DFT results

2H-WSe2 (P63/mmc) with Nb on 3.12% of the W sites (5.0×10²⁰ cm⁻³), bulk layered crystal, periodic array of neutral dopants, at the undoped r2SCAN+rVV10 lattice, no spin-orbit coupling | LAK on r²SCAN+rVV10 geometries (remark: not checked against measurements) | M$_{rms}$·V$_{cell}$ for dopant scattering of holes (q = 0.95 Å⁻¹, states 0.27 eV from E$_{v}$): 32 eV Å³